formula, space group, system, theory, calculated E_gap [eV]
C24H16S2, P21/c, at a pressure of 1.5 GPa, DD-r²SCANH, 3.0